Simulation summary

At the HSE03 level, the (001) facet of CoPd₂ (space group C2/m) (17.8 Å slab) shows a density of states N(E) averaged over approximately EF ± 0.2 eV of 0.303 states/eV per atom, an electron spin polarization in an energy window around EF of -30.46 % and a maximum site-projected spin moment of 2.443 Bohr magnetons.

At the LDA level, VMoSi (space group P-62m) shows a density of states N(E) averaged over approximately EF ± 0.2 eV of 0.517 states/eV per atom.

At the PBEsol level, the (101) facet of WMo₈ (space group I4/mmm) (8.9 Å slab) shows a density of states N(E) averaged over approximately EF ± 0.2 eV of 0.917 states/eV per atom.

At the r2SCAN level, the (110) facet of MgZr₄Zn (space group P4/mmm) (6.6 Å slab) shows a density of states N(E) averaged over approximately EF ± 0.2 eV of 1.221 states/eV per atom.

At the PBEsol level, the (001) surface of Zr8Au (space group I4/mmm) (6.3 Å film) (remark: doubtful) shows a density of states N(E) averaged over approximately EF ± 0.2 eV of 1.364 states/eV per atom.

At the HSE12s level, a (100)-oriented film of AgIn (approximately 13 Å thick, indexed in the ordered unit cell, with Bi on the outermost In sites) shows a density of states N(E) averaged over approximately EF ± 0.2 eV of 0.283 states/eV per atom.

According to PBEsol, the (110) facet of NbW₃Mo₂ (space group Imma) (4.0 Å slab) has a density of states N(E) averaged over approximately EF ± 0.2 eV of 0.950 states/eV per atom.

At the r2SCAN level, a (100) film of HfCuSi2 (about 7 Å thick, with Ag for the outermost Cu) shows a density of states N(E) averaged over approximately EF ± 0.2 eV of 0.490 states/eV per atom.

At the PBEsol level, the (11-20) surface of Sc4GaC2Sb (space group P-6m2) (6.6 Å film) shows a density of states N(E) averaged over approximately EF ± 0.2 eV of 0.281 states/eV per atom.

At the PBEsol level, the (001) surface of Mg5In6Al (space group Immm) (20.4 Å film) shows a density of states N(E) averaged over approximately EF ± 0.2 eV of 0.421 states/eV per atom.

According to r2SCAN, the (100) surface of Fe6Ga2Al (space group C2/m) (5.9 Å film) has a density of states N(E) averaged over approximately EF ± 0.2 eV of 0.516 states/eV per atom, an electron spin polarization in an energy window around EF of -27.24 % and a maximum site-projected spin moment of 3.161 Bohr magnetons.

According to BEEF-vdW, the (100) facet of Zr₃Nb₂N₅ (space group C2/m) (13.8 Å slab) has a density of states N(E) averaged over approximately EF ± 0.2 eV of 0.447 states/eV per atom.

According to PBEsol, MgY2 (space group P4/mmm) has a density of states N(E) averaged over approximately EF ± 0.2 eV of 1.334 states/eV per atom.

According to PBEsol, a (10-11) film of MgZr2 (about 14 Å thick, with In for the outermost Mg) has a density of states N(E) averaged over approximately EF ± 0.2 eV of 1.075 states/eV per atom.

At the v2-sregTM level, the (100) surface of SrRuSb2 (space group P4/nmm) (6.5 Å film) (remark: doubtful) shows a density of states N(E) averaged over approximately EF ± 0.2 eV of 0.642 states/eV per atom.

According to PBEsol+D3(BJ), the (010) surface of Sr2AuIn3 (space group Cm) (4.9 Å film) has a density of states N(E) averaged over approximately EF ± 0.2 eV of 0.801 states/eV per atom.

At the HSEsol level, the (110) facet of Mo₄Cr₅ (space group I4/mmm) (6.3 Å slab) shows a density of states N(E) averaged over approximately EF ± 0.2 eV of 0.774 states/eV per atom.

At the r²SCAN+SOC level, the (110) facet of VPt₄ (space group I4/m) (8.7 Å slab) shows a density of states N(E) averaged over approximately EF ± 0.2 eV of 1.098 states/eV per atom.

At the BEEF-vdW level, the (110) facet of Ca₃Pd₂Ag (space group P4/mmm) (5.0 Å slab) shows a density of states N(E) averaged over approximately EF ± 0.2 eV of 0.437 states/eV per atom.

According to vdW-DF2, the (110) facet of MoPt₅Cu₄ (space group P4/mmm) (7.8 Å slab) has a density of states N(E) averaged over approximately EF ± 0.2 eV of 0.764 states/eV per atom.

According to r²SCAN+SOC, the (10-10) surface of Sr6RhSb2 (space group P-62m) (15.0 Å film) (remark: doubtful) has a density of states N(E) averaged over approximately EF ± 0.2 eV of 0.494 states/eV per atom.

At the optB88-vdW level, TiPtCuAl (space group F-43m) shows a density of states N(E) averaged over approximately EF ± 0.2 eV of 0.412 states/eV per atom and an average Fermi velocity of 2.664 10⁵ m/s.

At the r2SCAN level, the (100) surface of PtIn5 (space group I4/mcm) (3.5 Å film) shows a density of states N(E) averaged over approximately EF ± 0.2 eV of 0.538 states/eV per atom.

At the AM05 level, Pd₅Au (space group C2/m) shows a density of states N(E) averaged over approximately EF ± 0.2 eV of 1.881 states/eV per atom.